* BaMgAgGe2 (I-4m2): DFT-PBEsol (ρλ)_ab 21.54 10⁻¹⁶ Ω m², bulk resistivity × MFP, c direction 23.01 10⁻¹⁶ Ω m², ν_H 0.222, longitudinal sound velocity v_l (polycrystalline) 4.263 km s⁻¹, v_t (polycrystal) 2.548 km s⁻¹, θ_D from elastic constants 295.8 K
* NbRuSi (I4mm): r2SCAN+D3(BJ)-ATM (ρλ)_ab 10.17 10⁻¹⁶ Ω m², bulk resistivity × MFP, c direction 14.30 10⁻¹⁶ Ω m²
* CuNi2InSb (P3m1): DFT-PBEsol (ρλ)_ab 10.91 10⁻¹⁶ Ω m², bulk resistivity × MFP, c direction 22.24 10⁻¹⁶ Ω m², ν_H 0.323, longitudinal sound velocity v_l (polycrystalline) 4.748 km s⁻¹, v_t (polycrystal) 2.430 km s⁻¹, θ_D from elastic constants 324.7 K
* Ag, +1.6% uniaxial strain along [111]: DFT-PBEsol (ρλ)_ab 8.380 10⁻¹⁶ Ω m², bulk resistivity × MFP, c direction 8.494 10⁻¹⁶ Ω m², strain energy 1.697 meV/atom, uniaxial normal stress (compression negative) 2.305 GPa
* NiCoGe2Si2 (R3m): DFT-PBEsol (ρλ)_ab 15.74 10⁻¹⁶ Ω m², bulk resistivity × MFP, c direction 15.70 10⁻¹⁶ Ω m², ν_H 0.322, longitudinal sound velocity v_l (polycrystalline) 6.013 km s⁻¹, v_t (polycrystal) 3.084 km s⁻¹, θ_D from elastic constants 429.5 K
* ScTiB4 (P6/mmm), 1 + 1 superlattice: DFT-PBEsol (ρλ)_ab 10.57 10⁻¹⁶ Ω m², bulk resistivity × MFP, c direction 12.36 10⁻¹⁶ Ω m², ν_H 0.113, longitudinal sound velocity v_l (polycrystalline) 11.50 km s⁻¹, v_t (polycrystal) 7.595 km s⁻¹, θ_D from elastic constants 1187 K [lab value: Sc0.5Ti0.5B2 (alloy, P6/mmm): Debye temperature 1060 K (calorimetric)]
* IrRh3 (P-6m2): DFT-r2SCAN (ρλ)_ab 4.493 10⁻¹⁶ Ω m², bulk resistivity × MFP, c direction 2.991 10⁻¹⁶ Ω m²
* V3Sn (P4/mmm): DFT-r2SCAN (ρλ)_ab 13.40 10⁻¹⁶ Ω m², bulk resistivity × MFP, c direction 14.41 10⁻¹⁶ Ω m²
* TiPdPt (P63/mmc): DFT-PBEsol (ρλ)_ab 11.65 10⁻¹⁶ Ω m², bulk resistivity × MFP, c direction 8.333 10⁻¹⁶ Ω m², ν_H 0.376, longitudinal sound velocity v_l (polycrystalline) 4.712 km s⁻¹, v_t (polycrystal) 2.098 km s⁻¹, θ_D from elastic constants 285.3 K
* Sc2SbS (R-3m): DFT-r2SCAN (ρλ)_ab 14.62 10⁻¹⁶ Ω m², bulk resistivity × MFP, c direction 27.28 10⁻¹⁶ Ω m²
* Ba2PdGe (R3m): DFT-r2SCAN (ρλ)_ab 33.10 10⁻¹⁶ Ω m², bulk resistivity × MFP, c direction 94.17 10⁻¹⁶ Ω m²
* NbRu2 (P-6m2): DFT-PBEsol (ρλ)_ab 5.872 10⁻¹⁶ Ω m², bulk resistivity × MFP, c direction 14.06 10⁻¹⁶ Ω m², ν_H 0.378, longitudinal sound velocity v_l (polycrystalline) 5.697 km s⁻¹, v_t (polycrystal) 2.522 km s⁻¹, θ_D from elastic constants 346.2 K
* Au2PdIn (I-4m2): DFT-PBEsol (ρλ)_ab 10.30 10⁻¹⁶ Ω m², bulk resistivity × MFP, c direction 8.005 10⁻¹⁶ Ω m², ν_H 0.416, longitudinal sound velocity v_l (polycrystalline) 3.579 km s⁻¹, v_t (polycrystal) 1.358 km s⁻¹, θ_D from elastic constants 178.2 K
* Ba2Cu (P-3m1): DFT-r2SCAN (ρλ)_ab 25.67 10⁻¹⁶ Ω m², bulk resistivity × MFP, c direction 21.63 10⁻¹⁶ Ω m²
* Co2Ge2Si (P-3m1): DFT-PBEsol (ρλ)_ab 17.25 10⁻¹⁶ Ω m², bulk resistivity × MFP, c direction 15.83 10⁻¹⁶ Ω m², ν_H 0.353, longitudinal sound velocity v_l (polycrystalline) 5.642 km s⁻¹, v_t (polycrystal) 2.689 km s⁻¹, θ_D from elastic constants 384.7 K
* MgScTa (I4mm): TM (ρλ)_ab 18.19 10⁻¹⁶ Ω m², bulk resistivity × MFP, c direction 78.22 10⁻¹⁶ Ω m²
* TaPt2Ag (P4/mmm), on the lattice of HfPt2Ag: DFT-PBEsol (ρλ)_ab 11.41 10⁻¹⁶ Ω m², bulk resistivity × MFP, c direction 11.70 10⁻¹⁶ Ω m²
* ScCu2 (P6/mmm): DFT-PBEsol (ρλ)_ab 7.375 10⁻¹⁶ Ω m², bulk resistivity × MFP, c direction 12.31 10⁻¹⁶ Ω m²
* Zr2Mg (I4/mmm): DFT-r2SCAN (ρλ)_ab 14.49 10⁻¹⁶ Ω m², bulk resistivity × MFP, c direction 28.85 10⁻¹⁶ Ω m²
* MoNiGa (I4mm), on the lattice of TaNiGa: DFT-r2SCAN (ρλ)_ab 8.974 10⁻¹⁶ Ω m², bulk resistivity × MFP, c direction 15.00 10⁻¹⁶ Ω m²
* SrPtGe2 (R-3m): DFT-r2SCAN (ρλ)_ab 14.62 10⁻¹⁶ Ω m², bulk resistivity × MFP, c direction 31.43 10⁻¹⁶ Ω m²
* ZrV2 (I4/mmm): DFT-r2SCAN (ρλ)_ab 7.542 10⁻¹⁶ Ω m², bulk resistivity × MFP, c direction 13.20 10⁻¹⁶ Ω m²
* Pd2CuIn (P4/mmm): DFT-r2SCAN (ρλ)_ab 21.73 10⁻¹⁶ Ω m², bulk resistivity × MFP, c direction 12.27 10⁻¹⁶ Ω m²
* La2RhAu (R3m): DFT-r2SCAN (ρλ)_ab 30.40 10⁻¹⁶ Ω m², bulk resistivity × MFP, c direction 30.71 10⁻¹⁶ Ω m²